Simulation summary

Formula, System, Functional, Remark, Result
silicon nitride wet-etch step in which H2O cleaves the Si-N bond of the model cluster Si(NH₂)₂F-NHSiH₃ in aqueous solution, "1 further explicit water, in pure water, associative path", PBE0-D3(BJ)/SMD//B3LYP-D4, "this method missed its lab check; in ωB97M-V/SMD it lies below a neighboring minimum, so is no barrier from that side", "relative Gibbs energy of TS2 (hydrogen transfer, 25 °C, separated reactants as zero) 32.6 kJ mol⁻¹; free energy of the H-transfer transition state TS3 relative to the isolated reactants at 25 °C 34.8 kJ mol⁻¹"
breaking of the Si-N bond by HF₂⁻(aq) in SiN_x modeled as the cluster Si(NH₂)₃-NHSiH₃, "3 additional explicit water molecules, 1 M etchant, associative mechanism", PBE0-D3(BJ)/SMD//B3LYP-D4, "this method missed its lab check; in ωB97M-V/SMD it lies below a neighboring minimum, so is no barrier from that side", "relative Gibbs energy of TS2 (hydrogen transfer, 25 °C, separated reactants as zero) 27.4 kJ mol⁻¹"
aqueous Si–N bond cleavage in Si(NHSiH₃)₃-NH₂ (Si3N4 cluster model) by H2O with the assistance of HF, "3 additional explicit water molecules, 1 M etchant, associative mechanism", ωB97M-V/SMD//B3LYP-D4, "this method missed its lab check; in ωB97M-V/SMD it lies below a neighboring minimum, so is no barrier from that side", "relative free energy of TS2 at 25 °C (Si-N cleavage, separated reactants taken as zero) 8.9 kJ mol⁻¹"
"Si-O bond breaking by HF + H₃O⁺ (aqueous, SiO_xN_y cluster model Si(NH₂)₃-OSiH₃)", "3 extra explicit H2O, [preassociated etchant] = 1 M, associative mechanism", PBE0-D3(BJ)/SMD//B3LYP-D4, "this method missed its lab check; in ωB97M-V/SMD it lies below a neighboring minimum, so is no barrier from that side", "free energy of the second transition state (2 hydrogen transfers) with respect to the isolated reactants at 25 °C -70.6 kJ mol⁻¹; G_rel of the 4th TS (H transfer, 25 °C, zero at separated reactants) -89.3 kJ mol⁻¹"
hydrolytic cleavage of the gallium–arsenic bond of the GaAs model compound Ga(OH)₂(H₂O)-AsH₂ by H2O in an aqueous medium, "model with 4 extra explicit waters, bond hydrolysis in pure water", LC-ωPBE-D3(BJ)/SMD//B3LYP-D4, "this method missed its lab check; in ωB97M-V/SMD it lies below a neighboring minimum, so is no barrier from that side; includes the metal's uptake of water; the metal may hold too few waters", "relative free energy of TS2 at 25 °C (Ga-As cleavage, separated reactants taken as zero) 19.0 kJ mol⁻¹"
reaction of F⁻ with the Si(SiH₃)₃–Cl cluster model of halogen-etched Si that breaks the Si–Cl bond in water, "3 additional explicit water molecules, 1 M etchant, associative mechanism", LC-ωPBE-D3(BJ)/SMD//B3LYP-D4, "this method missed its lab check; no saddle was found, so a constrained structure stands in for it", "relative free energy of TS2 at 25 °C (Si-Cl cleavage, separated reactants taken as zero) 37.3 kJ mol⁻¹"
acid hydrolysis of the Si–C bond in Si(CH₂SiH₃)(OH)₂-CH₂SiH₃ (a cluster model of SiC or SiCO) by H₃O⁺ in aqueous solution, "direct reaction in 1 M etchant without forming an adduct, 3 extra explicit solvent waters", ωB97M-V/SMD//B3LYP-D4, "this method missed its lab check; no saddle was found, so a constrained structure stands in for it; probably too high, as the hydronium must stay beside the bond", "Gibbs energy of the second transition state relative to the separated reactants (Si-O forms and Si-C breaks, 25 °C) 149.3 kJ/mol"
"SiF₃-NH₂ + H₃O⁺ acid hydrolysis reaction in water (Si–N cleavage, silicon nitride cluster model)", "3 additional explicit water molecules, 1 M etchant, associative mechanism", r2SCAN-D4/SMD//B3LYP-D4, "this method missed its lab check; in ωB97M-V/SMD it lies below a neighboring minimum, so is no barrier from that side; probably too high, as the hydronium must stay beside the bond", "relative Gibbs energy of TS2 (hydrogen transfer, 25 °C, separated reactants as zero) 22.9 kJ mol⁻¹"
aqueous cleavage of the Si-Si bond of SiF-Si across the dimer of a nine-atom cage cut from Si(100) and capped with H (a cluster model of silicon) by F⁻, "3 additional explicit water molecules, 1 M etchant, associative mechanism", PBE0-D3(BJ)/SMD//B3LYP-D4, "this method missed its lab check; no saddle was found, so a constrained structure stands in for it", Gibbs free energy of TS2 (Si–Si bond cleavage) relative to the separated reactants at 25 °C 42.9 kJ mol⁻¹; Gibbs energy of the third activated complex (Si-O bond forming) minus the summed Gibbs energies of the individual reactants at 25 °C 43.7 kJ mol⁻¹
"aqueous cleavage of the Sn-O bond of Sn(OH)3-OGa(OH)2(H2O) (a cluster model of an oxide of In, Ga, Zn or Sn, such as IGZO or ITO) by HF with H3O⁺", "3 additional explicit water molecules, 1 M preassociated etchant, incoming ligand binds to the metal first", r2SCAN-D4/SMD//B3LYP-D4, "this method missed its lab check; in ωB97M-V/SMD it lies below a neighboring minimum, so is no barrier from that side; includes the metal's uptake of water; the metal may hold too few waters; forms with a further bridge, which can be much lower, were left out", free energy of the second transition state (2 hydrogen transfers) with respect to the isolated reactants at 25 °C -80.6 kJ mol⁻¹
H₃O⁺-assisted cleavage of the Si–N bond of Si(NH₂)₃-NHSiF₃ (a Si3N4 model cluster) by HF in water, "3 extra explicit H2O, [preassociated etchant] = 1 M, associative mechanism", PBE0-D3(BJ)/SMD//B3LYP-D4, "this method missed its lab check; in ωB97M-V/SMD it lies below a neighboring minimum, so is no barrier from that side", free energy of the second transition state (2 hydrogen transfers) with respect to the isolated reactants at 25 °C -41.7 kJ mol⁻¹
cleavage of the Si–N bond by aqueous HF₂⁻ in the Si(NH₂)₃-N(CH₃)SiH₃ cluster model of SiCN, "3 additional explicit water molecules, 1 M etchant, associative mechanism", r2SCAN-D4/SMD//B3LYP-D4, "this method missed its lab check; in ωB97M-V/SMD it lies below a neighboring minimum, so is no barrier from that side", "relative Gibbs energy of TS2 (hydrogen transfer, 25 °C, separated reactants as zero) 22.6 kJ mol⁻¹; free energy of the H-transfer transition state TS3 relative to the isolated reactants at 25 °C 25.5 kJ mol⁻¹"
the aqueous cleavage of the Si-O bond of Si(NHSiH3)(OSiH3)(OH)-OSiH3 (a cluster model of silicon oxynitride) by H3PO4, "3 further explicit waters, etchant at 1 mol/L, associative path", PBE0-D3(BJ)/SMD//B3LYP-D4, "this method missed its lab check; in ωB97M-V/SMD it lies below a neighboring minimum, so is no barrier from that side", free energy of the second transition state (2 hydrogen transfers) with respect to the isolated reactants at 25 °C 49.8 kJ mol⁻¹
wet-chemical oxidation of the Ge–Ge bond in the germanium model GeF₃-GeH₃ with aqueous H₂O₂ as the oxidant, "stepwise oxidative pathway, 1 M etchant, 3 added explicit waters", r2SCAN-D4/SMD//B3LYP-D4, this method missed its lab check; the vibrations don't confirm a saddle, "Gibbs energy at 25 °C of the 2nd TS (Ge–O bond formation, 2 hydrogen transfers) minus that of the separated reactants 57.4 kJ mol⁻¹"
hydrolytic cleavage of the silicon–oxygen bond of the SiO₂ model compound Si(OH)₂F-OSi(OH)₃ by H2O in an aqueous medium, "in neat water with 3 additional explicit waters, associative route", r2SCAN-D4/SMD//B3LYP-D4, "this method missed its lab check; in ωB97M-V/SMD it lies below a neighboring minimum, so is no barrier from that side", "relative Gibbs energy of TS2 (hydrogen transfer, 25 °C, separated reactants as zero) 30.7 kJ mol⁻¹; free energy of the H-transfer transition state TS3 relative to the isolated reactants at 25 °C 36.2 kJ mol⁻¹"
breaking of the Si-N bond by HF₂⁻(aq) in SiN_x modeled as the cluster Si(NH₂)₂(OH)-N(SiH₃)₂, "3 additional explicit water molecules, 1 M etchant, associative mechanism", PBE0-D3(BJ)/SMD//B3LYP-D4, "this method missed its lab check; in ωB97M-V/SMD it lies below a neighboring minimum, so is no barrier from that side", free energy of the second transition state (2 hydrogen transfers) with respect to the isolated reactants at 25 °C 21.6 kJ mol⁻¹